crystal & space group & system & experimental value & theory & remark & result \\
\hline
rock salt AlAs (0 0 1) & - & 7.9 Å thick film & - & GGA-PBEsol & - & vacuum work function 4.9 eV \\
BiBr₆Sb & - & atomically thin sheet & - & GGA-PBEsol & - & VBM depth below vacuum 6.7 eV \\
ordered Ga₀.₅Al₀.₅As & P1 & Se atom occupying an As lattice site (site 4 of 4), substituted fraction x = 1/16 & - & GGA-PBEsol & doubtful & energy of substitution 0.4 eV \\
GeMg₂O₆Ti & R3 & neutral Mg-on-Ge antisite defect, relative to the pure elements, supercell of 40 atoms & - & DFT-LDA & doubtful: it includes the strain energy of another functional's geometry & energy of formation 2.5 eV \\
SSn (0 1 0) & Pnma & 8.1 Å thick film & SSn (Pnma): electron affinity 3.65 eV (single crystal, 300 K, XPS and IPES) & GGA-PBE & - & electron affinity (EA) 4.0 eV \\
cinnabar-type HgTe (101̄0) & - & 5.5 Å thick film & HgTe (F-43m): electron affinity 5.5 eV & WC & - & electron affinity (EA) 3.6 eV \\
HfZrN2 & P4/mmm & (110) surface, 6.8 Å film & - & DFT-LDA & - & vacuum work function 2.5 eV \\
Cs₂O & - & slab cut parallel to the (112̄0) plane, roughly 8 Å in thickness, outermost Cs sites occupied by Rb & - & HSE06@PBE & - & VBM depth below vacuum 2.9 eV \\
Ni3C & R-3c & Au substituting for Ni, 1 in 24 & - & GGA-PBE & doubtful: it includes the strain energy of another functional's geometry & energy of substitution 1.6 eV \\
BGaMn₂ (0 1 0) & Pmn2₁ & 6.5 Å thick film & - & SevenNet-l3i5 (machine-learned potential) & - & γ_surf 1.2 J/m² \\
beta-Si3N4 & P63/m & (0001) surface, 4.4 Å film & Si3N4 (phase not stated): mean surface energy 1.8 J/m² (clean powder) & GGA-PBEsol & - & γ_surf 3.1 J/m² \\
HfS₄Sn & C2/m & atomically thin sheet, 2-layer & - & GGA-PBE & - & VBM depth below vacuum 6.5 eV \\
Ti2NO & R-3m & (11-20) surface, 7.5 Å film & - & GGA-PBE & - & average DOS within approximately ±0.2 eV of the Fermi level 0.705 states/eV per atom \\
CuO₂Sn & P4mm & atomically thin sheet, 3-layer & - & vdW-DF2 & doubtful & vacuum work function 5.6 eV \\
SiTe₆Ti₂ (0 1 0) & C2/m & 5.4 Å thick film & - & revPBE & - & vacuum work function 4.6 eV \\
SiGeC2 & P-4m2 & (100) surface, 4.7 Å film, hydrogen-capped & - & DFT-LDA & doubtful: it includes the strain energy of another functional's geometry & surface energy referenced to the bulk and molecular H₂ -0.326 J/m² \\
La₂O₉Si₃ & P6₃/m & Ga atom occupying a Si lattice site, substituted fraction x = 1/6 & - & r²SCAN & doubtful: it includes the strain energy of another functional's geometry & energy of substitution 5.9 eV \\
ordered In₀.₅Al₀.₅N & I4̄2d & - & In0.5Al0.5N (alloy, wurtzite, P63mc): optical gap 2.56 eV (film, sputtered on sapphire, degenerate n-type 10^20-10^21 cm-3, Burstein-Moss shifted) & HSE06@PBE & - & theoretical energy gap 2.5 eV \\
Fe₅Mn₃ & Im3̄m & neutral Fe vacancy (next to 8 Fe), 32-atom simulation cell & - & GGA-PBEsol & - & average DOS within approximately ±0.4 eV of the Fermi level 1.410 states/eV per atom; spin polarization near the Fermi level 44.82 %; total magnetic moment per cell 50.88 μB; maximum local spin moment 2.040 μB \\
AlGa₁₀InSe₂Te₁₀ & - & atomically thin sheet & - & PBEsol+D3 & doubtful & VBM depth below vacuum 5.0 eV \\
NiCu4 & C2/m & - & - & GGA-PBE & - & min. internuclear distance 2.528 Å \\
ordered PdGe₀.₅Si₀.₅ (0 1 0) & P2₁/m & 3.5 Å thick film & - & GGA-PBEsol & - & γ_surf 1.3 J/m² \\
Cd2SiO4 & Fd-3m & - & - & r²SCAN & doubtful: it includes the strain energy of another functional's geometry & enthalpy of formation -2.0 eV/atom \\
CHfNNb (112̄0) & R3m & 6.3 Å thick film & - & r²SCAN & - & vacuum work function 3.5 eV \\
ZB AsIn & - & neutral F interstitial defect, As-rich limit, 32-atom supercell & - & SevenNet-l3i5+D3(BJ) (machine-learned potential) & - & energy of formation -2.8 eV \\
GaO₃Sc & Cm & Cd atom occupying a Sc lattice site (6-fold site), substituted fraction x = 1/6 & - & r2SCAN+D3(BJ)-ATM & doubtful: it includes the strain energy of another functional's geometry & energy of substitution 8.0 eV \\
ordered In₀.₇₅Al₀.₂₅N & Pm & Zn atom occupying an Al lattice site, substituted fraction x = 1/4 & - & GGA-PBEsol & - & energy of substitution 3.9 eV \\
BaFe₂LaO₆ & Fm3̄m & - & - & DFT-LDA & - & V/N 11 Å³/atom \\
15R-CSi & - & neutral native C interstitial, Si-rich limit, 40-atom supercell & - & PET-OMat-S (machine-learned potential) & - & energy of formation 6.4 eV \\
CrO₄V (1 1 0) & I4₁md & 6.8 Å thick film & - & GGA-PBE & - & VBM depth below vacuum 6.2 eV \\
L12 Ni3Fe & Pm-3m & (111) surface, 8.2 Å film & - & WC & - & vacuum work function 5.0 eV \\
BaPtSb (112̄0) & P6̄m2 & 11.3 Å thick film & - & GGA-PBEsol & - & vacuum work function 3.6 eV \\